First-principles data

- adsorbate-free Rh (111) facet, Si atom (in Cl3Si; bonded to 3 Cl, and to 2 Rh of the surface) of the adsorbed product of the step SiCl4 → SiCl3* + Cl*, surface coverage 1.01 nm⁻²: r²SCAN+rVV10 (remark: the product may have lower forms) length of the shortest silicon–chlorine bond 2.05 Å, longest Si-Cl bond distance 2.15 Å, d_min(Si_ads–Rh_surf) 2.22 Å, longest Si–Rh(surf) bond length 2.92 Å, Δz above the uppermost heavy atom of the adsorbate-free surface 2.2 Å